When monoclinic Ca2Pt2Ga (space group C2/m) is calculated with DFT-PBEsol, the cell volume per atom is 20.7 Å3/atom.